First-principles data

Q: What does LAK on r2SCAN geometries give for a Ga atom (bonded to 4 O; 3.76 Å from the defect) at an O vacancy (charge 0; the missing O was bonded to 1 Ga and 2 Zn; nearest metals Ga at 1.4 Å, Zn at 1.8 Å, Ga at 2.9 Å, Zn at 3.1 Å and Ga at 3.8 Å) in underdense amorphous InGaZnO4 of density 5.53 g/cm³ (remark: such values missed their lab check; a learned potential made the glass)?
A: The quadrupole interaction constant C_Q of the ⁷¹Ga nucleus is -14.0 MHz.

Q: What does RPBE + transition-state theory with a kT/h prefactor give for a near-interface Si dangling bond with two Si and one O back-bonds at SiO2 on Si-strained Si0.75Ge0.25(001) (0.7 Å into the Si0.75Ge0.25 from interface 2, total charge 0, reaction: Si-H → bare Si + H on a nearby anion) (remark: one path at one site in one model; the same calculation in HSE06 missed its lab check)?
A: The log10 of the ZPE-corrected forward rate constant in s⁻¹ at 125 °C is -23.8, the log10 of the ZPE-corrected forward rate constant in s⁻¹ at 400 °C is -8.6, the log10 k_−1 (k_−1 in s⁻¹, reverse step, ZPE-corrected) at 125 °C is 7.5 and the log10 k_−1 (k_−1 in s⁻¹, reverse step, ZPE-corrected) at 400 °C is 10.0.

Task: estimate the transition-state theory on r2SCAN+rVV10 result for the reaction SiH3(nBu) → SiH2(nBu)* + H* (SiH3(nBu) = butylsilane) on bare Ru(0001) surface (surface cell area 1.01 nm², p = 10 Pa) (remark: this method missed its lab check on sticking probabilities; an upper limit; no saddle was found; other bonds change too).
Answer: lg(r_net / s⁻¹) per site, competing pathways excluded, T = 150 °C 4.4, lg(r_net / s⁻¹) per site, competing pathways excluded, T = 250 °C 4.4, lg(r_net / s⁻¹) per site, competing pathways excluded, T = 350 °C 4.4 and lg(r_net / s⁻¹) per site, competing pathways excluded, T = 450 °C 4.3

Q: What does scalar-relativistic PBE0 give for a neutral B atom interacting with a neutral Sr atom in vacuum (lowest-lying state found, central collision (b = 0), energy in the centre-of-mass frame) (remark: not checked against measurements)?
A: The turning-point distance for a collision energy of 1000 eV is 0.3718 Å and the turning-point distance for a collision energy of 3000 eV is 0.2242 Å.

Task: estimate the DD-PBE0 on HSE06 geometries result for an O interstitial in monoclinic hafnium oxide (charge +1, spin 1/2, about C1 symmetry, nucleus: O with 3 Hf at 2.05 to 2.13 Å and 1 O at 2.30 Å, 2.3 Å from the atom with the most spin).
Answer: isotropic ¹⁷O hyperfine constant A_iso -22.1 MHz, b(¹⁷O) in A∥ = a + 2b -17.1 MHz, quadrupolar coupling constant χ of oxygen-17 1.11 MHz and site spin magnetisation (Voronoi-cell integration) 0.098 electrons

Q: What does ωB97X-D3(BJ) give for gaseous RuMeCl (name: chloro(methyl)ruthenium) (remark: a ground state's spin is unsure)?
A: The energy of zero-point vibrations is 0.955 eV and the highest normal-mode frequency (harmonic) is 3117 1/cm.

Q: What does BEEF-vdW on rev-vdW-DF2 geometries give for an ordered monolayer of the phosphonic acid C6H6F9O3P (R-PO(OH)2 → RPO3H* + H*, R = 1H,1H,2H,2H-perfluorohexyl, H* on a surface anion) on bare Cu2O(111) (1.61 molecules per nm², 1 per cell) (remark: this kind of calculation missed its lab check; such changes were mostly too negative; a non-stoichiometric surface may be more stable; protons moved, so the layer isn't quite the equation's product; includes a rearrangement of the surface)?
A: The coating-induced vacuum level shift without band bending is -0.86 eV.

Task: estimate the ωB97M-V/SMD//B3LYP-D4 with no outer waters result for aqueous [Ni(C3H4N2)(OH)(H2O)4]⁺ (octahedral, triplet, ligand bound by 1 ring N, protonated at ring N; ligand, in any protonation state: imidazole).
Answer: WBI between Ni and the donor N atom in the ligand ring 0.22, Ni–hydroxido Wiberg BO 0.25, smallest WBI between Ni and a coordinated water molecule 0.13 and maximum Ni–OH₂ Wiberg bond index 0.15

Task: estimate the B3LYP-D4/C-PCM with 12 explicit outer waters result for aqueous-phase [Sr(OH)2(H2O)5] (pentagonal bipyramid, 2S+1 = 1).
Answer: mean bond length ⟨Sr–OH⟩ 2.490 Å, average Sr–OH₂ bond length 2.696 Å, number of H-bonds donated to outer-shell waters 9 and number of H-bonds accepted from outer-shell waters 7

Task: estimate the r2SCAN-D4//PBE0-D3(BJ) result for the gas-phase reaction WO2(OiPr)2 → WO2(OH)(OiPr) + propene (remark: not checked against measurements).
Answer: ΔH_rxn at 298 K 79.3 kJ mol⁻¹

Task: estimate the PW6B95-D3(BJ)//ωB97X-D3(BJ) result for the gas-phase reaction Hf(CH3O)(MeCp)2(CH3) + SiH3NHSiH3 → Hf(N(SiH3)2)(CH3O)(MeCp)(CH3) + MeCpH (second reactant: a molecular model of an imide bridge; surface modeled: silicon nitride; MeCpH: 1-methylcyclopentadiene) (remark: not checked against measurements).
Answer: activation enthalpy ΔH‡ at 298 K for the singlet pathway from isolated reactants 112.2 kJ mol⁻¹

Q: What does HSE06 on r2SCAN geometries give for an O atom (bonded to 4 In; 3.76 Å from the defect) at an O vacancy (charge 0; the missing O was bonded to 3 In; nearest metals In at 1.7 Å, In at 2.0 Å, In at 2.6 Å, Zn at 3.3 Å and In at 3.6 Å) in In-Ga-Zn oxide (amorphous, 3:1:1 metal atomic ratio) (remark: such values missed their lab check; a learned potential made the glass)?
A: The NQCC C_Q for ¹⁷O is -2.66 MHz.

Task: estimate the rev-vdW-DF2 result for the dissociation of adsorbed Nb(CH2)(CH3)2Cl2 into adsorbed Nb(CH3)2Cl2 and CH2 on the Si-terminated NbSi2(10-12) surface (remark: this method puts whole depositions too far uphill; a bond is so stretched that an adsorbate may be little more than its pieces; the surface itself rearranges).
Answer: Δ_rE for separately adsorbed species -0.67 eV

Task: estimate the r2SCAN meta-GGA result for the (310) surface of RuAl (Pm-3m) (16.0 Å slab, relaxed in the 1×1 cell, cut between atomic planes 0.94 Å apart, with Ru and Al outermost on both sides, for the Ru atom 1.62 Å below the outermost atom) (remark: r2SCAN probably overstates the clean faces' magnetism).
Answer: vertical shift from the bulk lattice site (positive towards the vacuum) 0.12 Å, in-plane displacement from the bulk position 0.00 Å, Bader effective charge Q -2.45 e, closest Ru-Al contact 2.464 Å and local magnetic moment 0.02 μB

Task: estimate the RPBE//rev-vdW-DF2 result for the reaction N2* → 2 N* on Si-terminated hexagonal MoSi2(10-11) (remark: not checked against measurements; the surface itself rearranges).
Answer: Δ_rE for separately adsorbed species -0.69 eV

Task: estimate the PBE0-D3(BJ)/SMD//B3LYP-D4 result for aqueous-phase Sn–O bond scission in the SnO2 cluster model Sn(OH)3-OSn(OH)3 by CH3COOH (3 extra explicit H2O, [etchant] = 1 M, incoming ligand coordinates to the metal first) (remark: this method missed its lab check; includes the metal's uptake of water; the metal may hold too few waters; forms with a further bridge, which can be much lower, were left out).
Answer: Gibbs free energy of association of the separated reactants into the reactant complex at 25 °C -38.1 kJ mol⁻¹, ΔG‡(TS1) vs. separated reactants (Sn–O formation, 25 °C) -24.7 kJ mol⁻¹, free energy at 25 °C of the intermediate with the bond unbroken and a new non-aqua ligand on the metal centre, relative to the isolated reactants -77.2 kJ mol⁻¹, Gibbs energy of the second transition state relative to the separated reactants (Sn-O forms and Sn-O breaks, 25 °C) -25.4 kJ/mol and ΔG(separated reactants → product complex) at 25 °C -56.1 kJ mol⁻¹

Task: estimate the r2SCAN meta-GGA result for an O atom (bonded to 3 In and 1 Zn; 3.33 Å from the defect) at an O vacancy holding two H (charge 0; as two H on metals; the missing O was bonded to 2 In, 1 Ga and 1 Zn; nearest metals Zn at 1.9 Å, In at 2.2 Å, Ga at 2.3 Å, In at 2.6 Å and Zn at 3.1 Å) in In-Ga-Zn oxide (amorphous, 2:1:2 metal atomic ratio) (remark: not checked against measurements; a learned potential made the glass; includes a lasting rearrangement of the glass; with the core hole its sign may differ).
Answer: O 1s binding energy shift in the initial-state approximation, relative to the O mean in the pristine film 0.14 eV and initial-state ΔBE(O 1s) vs. the same atom without the defect 0.14 eV

Task: estimate the dielectric-dependent range-separated hybrid r2SCAN result for substitutional C on the S site in freestanding 2H-MoS2 monolayer (remark: a charge is only barely stable).
Answer: most stable charge state for E_F at midgap 0.00 e, highest stable charge state 1 e and lower limit of the stable charge-state range -1 e

Task: estimate the DFT (PBEsol) result for hydrogen at the Σ7 (321)[-111] symmetric tilt grain boundary in fcc copper (1 solute atom per 0.96 nm²) (remark: only its sign in r2SCAN was checked against measurements).
Answer: change in ideal work of separation per segregant atom, Rice-Wang thermodynamic model, segregant at its most favourable site on either fracture surface (negative if embrittling) -0.51 eV

Task: estimate the r2SCAN+rVV10 result for Pt(MeCp)Me3 adsorbed on β-Si3N4(0001) with 6.0 F and 6.0 NH per nm² (molecular adsorption, coverage 0.67 nm⁻²).
Answer: adsorption-induced deformation energy of the surface 0.01 eV, E(adsorbate in adsorbed geometry) − E(relaxed free adsorbate) 0.02 eV, interaction energy of the deformed adsorbate and surface -0.63 eV and E_c^nl contribution to E_ads -0.46 eV

Task: estimate the RPBE result for V_Rh at the fcc Rh(331) surface (ideal truncation of the bulk crystal) (remark: not checked against measurements).
Answer: energy of formation, E_f, measured from the bulk 0.52 eV

Task: estimate the r2SCAN-D4//ωB97X-D3(BJ) result for the gas-phase dissociative ionization e⁻ + Ru(allyl)(CO)3 → Ru(allyl)(CO)2 + CO⁺ + 2 e⁻ (remark: not checked against measurements).
Answer: thermodynamic energy threshold E_thr at 0 K 15.24 eV

Task: estimate the r2SCAN on r2SCAN+rVV10 geometries result for a surface Si atom (bonded to Cl and 2 Si, and to C of the adsorbate; 1.8 Å below the adsorbate-free surface's top heavy atom) beside reacted MeCHO (inserted into a surface Si-Si bond) on Cl-covered Si(100)-p(2×1) with all dimers doubly occupied (one Cl per dimer Si) (surface coverage 0.85 nm⁻²) (remark: other products may be lower).
Answer: atoms-in-molecules (AIM) charge on Si in the ground state 1.39 e and Bader charge of Si with the core hole (hole charge included) 0.21 e

Task: estimate the r2SCAN+rVV10 on rescaled rev-vdW-DF2 geometries result for S in place of one Ni atom in the top plane of the ferromagnetic Ni(111) surface (remark: the same calculation in rev-vdW-DF2 missed its lab check on pure metals).
Answer: S-for-Ni replacement energy (reservoirs: gaseous H2S minus H2, ferromagnetic bulk Ni) -1.07 eV and E_seg (vs. equivalent site 4.0 Å deep, negative when this site is preferred) -1.61 eV